- NH3-assisted Si(NHSiH3)2(NH2)-NH2 + H2O reaction (aqueous Si–N cleavage, silicon nitride cluster model), 3 added explicit waters, c(etchant) = 1 mol/L, along the associative path: B3LYP-D4/C-PCM (remark: this method missed its lab check; ωB97M-V's Si-N barriers are far below those from measured etch rates) increase in Gibbs energy at 25 °C across the pair of points setting the barrier in ωB97M-V 79.9 kJ/mol
- 4H-SiC (space group P63mc), Al on Si's site next to N on C's site, 4H polytype, charge 0, on the Si site with 4 C at 1.88 to 1.89 Å and the C site with 4 Si at 1.88 to 1.90 Å, atom: C with 3 Si at 1.84 to 1.86 Å and 1 Al at 1.96 Å, 2.0 Å from the defect: PBEsol ΔSCF on r²SCAN geometries (remark: such values missed their lab check) C 1s core-level shift relative to the same site in the perfect crystal -0.57 eV, C 1s core-level shift with respect to the site-averaged pristine bulk value -0.60 eV
- gaseous Ir(Me-amd)(cod), name: (1,5-cyclooctadiene)(N,N'-dimethylacetamidinato)iridium: binary-encounter-Bethe (BEB) theory on G0W0 levels//ωB97X-D3(BJ) (remark: not checked against measurements) maximum of the total ionization cross section σ_ion(E) for electron collisions 48.1 Å², position of the maximum in the electron ionisation cross-section 70 eV
- shorted capacitor with a tetragonal BaTiO3 (001) ferroelectric layer (P4mm) on SrRuO3(001) with SrO termination and under Ir(001), 17 cation planes thick, ending in TiO2, cubic perovskite SrRuO3 and fcc Ir strained to fit the film, abrupt single-domain model, polarized away from the top interface, reached by spontaneous reversal from the opposite polarity, planes counted from the interface that the polarization points away from: r²SCAN+rVV10 (remark: not checked against measurements) local cation–anion polar displacement normal to the interface at cation plane 13 0.13 angstrom, local cation–anion polar displacement normal to the interface at cation plane 14 0.11 angstrom, local cation–anion polar displacement normal to the interface at cation plane 15 0.13 angstrom, local cation–anion polar displacement normal to the interface at cation plane 16 0.12 angstrom, local cation–anion polar displacement normal to the interface at cation plane 17 0.09 angstrom
- Mo-doped ZnO (P63mc, 1.39% of Zn sites substituted, 5.9×10²⁰ cm⁻³), periodic doping, neutral charge state, lattice vectors held at pristine r2SCAN values, 3m symmetry at the dopant, SOC off: r²SCAN (remark: not checked against measurements) band velocity at EF normalised to the undoped value after correction for band folding by the dopant array 0.98, spectral weight retained by the unfolded band at EF 97 %, site-projected band weight on Mo (Fermi surface) 0.8 %, pre-doping band weight on the replaced atom at EF 0.6 %
- a shorted capacitor of polar (Pca21) Hf0.5Zr0.5O2 (001) between Cr(110) electrodes, 8 cation planes thick, ordered alloy, bcc Cr strained to fit the film, abrupt single-domain model, polarization counted from cubic fluorite, polarized from bottom to top, with one O moved from the film's outermost layer into the electrode at the top interface, one per 79 Å², neutral cell, planes counted from the interface that the polarization points away from: r²SCAN+rVV10 (remark: not checked against measurements; the electrode is strained by up to 5.4%) defect-induced band-edge shift in cation plane 1 (referenced to EF) -0.01 eV, defect-induced band-edge shift in cation plane 2 (referenced to EF) -0.02 eV, defect-induced band-edge shift in cation plane 3 (referenced to EF) -0.03 eV, defect-induced band-edge shift in cation plane 4 (referenced to EF) -0.04 eV, defect-induced band-edge shift in cation plane 5 (referenced to EF) -0.05 eV, defect-induced band-edge shift in cation plane 6 (referenced to EF) -0.07 eV
- reconstructed OH-terminated a-InGaZnO4 surface, recoil ejection of In from the surface, PKA: In with 6 In–O bonds to the surface, depth from topmost atom: 2.19 Å, direction: outward normal, cell: 1.16 nm², temperature: 0 K: r²SCAN+rVV10 on r²SCAN geometries (remark: not checked against measurements; a learned potential made the glass) energy cost of removing a neutral indium atom with all atomic positions fixed 12.69 eV
- IrSi (space group Pnma), dissolved Mn, rich limits set by the pure elements or spontaneous vacancies, ignoring other compounds: r²SCAN (remark: not checked against measurements) equilibrium interstitial diffusion activation energy Q in the Ir-rich limit, measured from its lowest-energy site 2.55 eV, equilibrium interstitial diffusion activation energy Q in the Si-rich limit, measured from its lowest-energy site 3.96 eV
- unmodified nickel (111), ordered monolayer of the alcohol C4H10O (R-OH → RO* + ½ H2, R = butyl), Γ = 4.81 molecules nm⁻², 1/cell: optB88-vdW on rev-vdW-DF2 geometries (remark: not checked against measurements) reaction energy per molecule relative to the uncoated surface and gas-phase molecules (negative = favorable) -1.02 eV
- BN (space group F-43m), Ti on B's site, net spin 0 μB at charge +1 and 1 μB at charge 0: HISS mass-weighted displacement ΔQ between charge states +1 and 0 0.53 amu^½ Å, maximum displacement of any atom between the q = +1 and q = 0 geometries 0.05 angstrom
- adlayer of PtCp on Pt(111), surface cell area 1.69 nm²: rev-vdW-DF2 work function of the adsorbate-covered surface at 3.5 per nm² 4.15 eV, Δq_Bader per adsorbate (mean, negative for electron gain) at 3.5 nm⁻² 0.08 e, work function of the adsorbate-covered surface at 4.1 per nm² 4.06 eV, Δq_Bader per adsorbate (mean, negative for electron gain) at 4.1 nm⁻² 0.06 e, work function of the adsorbate-covered surface at 4.7 per nm² 4.36 eV, Δq_Bader per adsorbate (mean, negative for electron gain) at 4.7 nm⁻² 0.03 e
- InP, P on the In site adjacent to P on the In site, charge -2, C1 symmetry, local vibrational mode: the 10th highest of 10 found about its light atoms, shared by the defect's P and P, in a phonon gap: r²SCAN (remark: further local modes may be missing) fractional contribution of one of the defect's two phosphorus atoms to the kinetic energy of the mode 0.37, fractional contribution to the mode's kinetic energy from the defect's other phosphorus atom 0.17, fractional contribution to the mode kinetic energy from one P neighbor 2.23 Å from the defect's P 0.14, fractional contribution to the mode kinetic energy from one P neighbor 2.22 Å from the defect's P 0.09, fractional contribution to the mode kinetic energy from one P neighbor 2.25 Å from the defect's P 0.06, fractional contribution to the mode kinetic energy from one P neighbor 2.17 Å from the defect's P 0.04
- β-Ga2O3 (space group C2/m), Be on Ga's site next to a vacancy of O, charge -1, on the O site with 3 Ga at 1.84 to 1.94 Å and the Ga site with 6 O at 1.94 to 2.07 Å, atom: Ga with 3 O at 1.90 to 1.95 Å and 1 Ga at 2.43 Å, 1.6 Å from the defect: HSE06 ΔSCF on r²SCAN geometries (remark: such values missed their lab check, which had only other elements) Ga 2p core-level shift relative to the same site in the perfect crystal -0.82 eV, Ga 2p core-level shift with respect to the site-averaged pristine bulk value -0.77 eV
- amorphous In-Ga oxide (In:Ga = 1:1), H atom (neighbours Ga at 1.65 Å (which has 4 O), In at 2.12 Å (4 O); nearest O at 2.45 and 2.53 Å) at an O vacancy holding one H (charge +1; as H on metal; the missing O was bonded to 1 In and 2 Ga; nearest metals Ga at 1.9 Å, In at 2.2 Å, Ga at 2.4 Å, Ga at 2.9 Å and Ga at 3.5 Å): r²SCAN (remark: such values missed their lab check, which had only other elements; a learned potential made the glass) ²H C_Q 0.069 MHz, quadrupolar asymmetry 0.03
- Si3H8 adsorbed on Co/Si-terminated CoSi(100) precovered with 3.2 Me-amd per nm², 1.56 nm² cell, Me-amd: N,N'-dimethylacetamidinate: rev-vdW-DF2 (remark: this method missed its lab check on clean surfaces; it may split as it lands; the layer has a lower arrangement that the search missed) surface binding energy of the adsorbate, Eb (negative if bound) -0.86 eV
- polar Pca2₁ phase of ZrO2 with 3.12 cat.% Be and compensating vacancies on 1.56% of O sites, film constrained in plane to the (111) net of the polar phase, biaxially strained by -2%, own lowest-energy orientation, alloy modeled by one Zr31BeO63 SQS: HSE06 on r²SCAN+rVV10 geometries (remark: not checked against measurements) highest occupied level relative to that of the polar Pca2_1 film, aligned at the anions 0.00 eV, CBM position referenced to the CBM of the polar Pca21 film, using anion alignment 0.00 eV
- an extra H atom in amorphous Ta50Si20N30, in one cell, at the most stable site, with nearby atoms Ta 1.85, Ta 1.85, N 2.41 Å away, without zero-point energy: PBEsol on rescaled r²SCAN geometries (remark: not checked against measurements; a learned potential made the glass) solution energy Es per dissolved atom at the energetically preferred site, from H2 gas -0.27 eV
- SiH3SiHSiH3 adsorbed on Si-terminated Mo3Si(110) precovered with 8.9 Cl per nm², 1.35 nm² cell: RPBE//rev-vdW-DF2 (remark: the same calculation in rev-vdW-DF2 missed its lab check on clean surfaces; the layer rearranges into a higher form than its reference, and a lower one may exist) formation energy referenced to gas-phase SiH4 and H2 2.39 eV
- amorphous HfO2 surface at a coverage of 6.7 OH per nm², O atom (in a molecule with no bond to the surface; bonded to C; one of 6 alike) of intact adsorbed Mo(CO)6, θ = 0.84 nm⁻²: r²SCAN+rVV10 (remark: one small patch, and a learned potential made the glass) bond distance R(O–C) 1.14 angstrom, height above the topmost non-hydrogen atom of the adsorbate-free surface -1.5 angstrom
- gaseous Sb(NH2)3, name: triamidoantimony: binary-encounter-Bethe (BEB) theory on Hartree-Fock orbitals with an ωB97M-V threshold (remark: this method missed its lab check) maximum of the total ionization cross section σ_ion(E) for electron collisions 11.9 Å²
- O vacancy with 2 N in place of 2 O beside it near the interface of amorphous HfO2 on amorphous In2O3, a-HfO2 side of interface 1, d = 2.0 Å: TASK (remark: one site in one model; a metastable level in HSE06; the defect moves or rebonds away from this site; a nearby site is lower; a lower state of another sort isn't counted; includes a wider rearrangement of the stack; an unsure charge correction; the same calculation in HSE06 missed its lab check) +6/+5 trap level above the valence band edge of amorphous In2O3 1.77 eV
- gas-phase proton-transfer reaction Pt(CH3O)F5 + CH3OH → Pt(CH3O)2F4 + HF: ωB97X-D3(BJ) interatomic distance R(Pt-O) of the newly created bond in the first product 1.94 angstrom, BO_Mayer(Pt–O) of the new bond in product 1 0.78, q_Pt (Hirshfeld, product 1) 0.80 e, length of the newly formed H–F bond in the second product 0.93 angstrom, MBO of the newly formed H–F bond in product 2 0.97
- amorphous ternary oxide containing indium and gallium in a mole ratio of 1 to 5, O atom (bonded to 3 Ga; 3.06 Å from the defect) at an O vacancy holding one H (charge +1; as H on metal; the missing O was bonded to 3 Ga; nearest metals Ga at 1.9 Å, Ga at 2.1 Å, Ga at 2.4 Å, Ga at 3.4 Å and Ga at 3.6 Å): HSE06 on r²SCAN geometries (remark: such values missed their lab check; a learned potential made the glass; includes a lasting rearrangement of the glass) ¹⁷O QCC (C_Q) 6.59 MHz
- Si(001)-2×1 with adsorbed H on all spectator sites, band of the Ge-Si stretch of SiH3 bonded to Ge (one mode per cell) at the reacting site after the step SiH3Cl(g) → SiH3* + Cl* (at neighbouring atoms of two dimers in one row (bare Ge and bare Ge)), cell area 2.4 nm²: GGA-PBEsol (remark: the product may have lower forms) band position (harmonic approximation) 342 cm⁻¹
- amorphous ternary oxide containing indium and zinc in a mole ratio of 1 to 3, O atom (bonded to 3 Zn at 1.85 to 1.89 Å), no defects, quench #6: LAK on r²SCAN geometries (remark: such values missed their lab check; a learned potential made the glass) ¹⁷O QCC (C_Q) 4.29 MHz
- bare NiSi (010) substrate (Pnma axes, b < a, c), C atom (bonded to 2 H and O, and to Si of the surface) of intact adsorbed HCHO, θ = 0.89 nm⁻²: RPBE ΔSCF on r²SCAN+rVV10 geometries (remark: its lab check passed, but had no case like this; the thin slab distorts; the surface is metastable, as it has a lower form) EB(C 1s) (EF = 0, calibrated to one experimental line) 285.06 eV
- gaseous NbCl5(SMe2), name: pentachloro(dimethyl sulfide)niobium: ωB97M-V without VV10//ωB97X-D3(BJ) (remark: not checked against measurements) mean static electronic polarizability ⟨α⟩ 25.1 Å³
- gaseous CI3, name: triiodomethyl radical: binary-encounter-Bethe (BEB) theory on G0W0 levels//ωB97X-D3(BJ) (remark: not checked against measurements) electron-impact TICS at 8 eV 0.0235 Å², electron-impact TICS at 10 eV 0.439 Å², electron-impact TICS at 12 eV 2.51 Å², electron-impact TICS at 15 eV 5.98 Å², electron-impact TICS at 20 eV 10.6 Å², electron-impact TICS at 30 eV 15.9 Å²
- reaction Al(C2H5)2(EtCp)* → Al(C2H5)2* + (EtCp)* on Al/Co-terminated CoAl(110): optB88-vdW//rev-vdW-DF2 (remark: the same calculation in rev-vdW-DF2 missed its lab check; an adsorbate's ring lies on the surface, and has nearly left its metal) forward activation barrier from the adsorbed reactant 0.54 eV
- a regular Si-O bond near the interface of SiO2 on Si0.75Ge0.25(001) strained to Si, 0.8 Å into the amorphous SiO2 from interface 1, total charge 0, reaction: among the atoms of Si-O + HCl, a step that breaks Cl-H and forms Si-Cl and O-H: HISS (remark: one path at one site in one model; a more direct path may be much lower; not checked against measurements) ΔETS vs. neutral site + HCl(g) 2.14 eV
- NaCl-type MgO supercell (16 f.u.) with 1 B substituting for Mg and 1 N substituting for O, most favorable arrangement found, cell and ions relaxed, space group Cm (No. 8), referred to pseudo-cubic axes a ≤ b ≤ c: PBEsol on r²SCAN+rVV10 geometries (remark: not checked against measurements) site-averaged aa component of the Mg Born effective charge tensor 1.97 e, average Born effective charge of Mg along the b axis 1.97 e, mean cc component of the Born effective charge tensor of Mg 1.97 e, site-averaged aa component of the B Born effective charge tensor 2.31 e, average Born effective charge of B along the b axis 2.03 e, mean cc component of the Born effective charge tensor of B 2.03 e
- acid hydrolysis of the Mo–O bond in the MoO3 cluster model MoO2(OH)-OMoO2OH by aqueous H3O⁺, cluster-continuum, 1 added explicit waters, etchant at 1 M, hydrolysis path: ωB97M-V/SMD//B3LYP-D4 (remark: this method missed its lab check; rough, as its top isn't a saddle; the metal has fewer neighbors than in many solids, so may react far more easily than its film; the metal may hold too few waters; with so few waters the barrier may be far off; ωB97M-V's barriers on metals are below measured ones; forms with a further bridge, which can be much lower, were left out) Gibbs free energy barrier at 25 °C (largest rise from the reactants or any preceding minimum) 54.1 kJ/mol, log10 of the per-bond transition state theory rate in s⁻¹ at 25 °C in 1 M etchant 3.3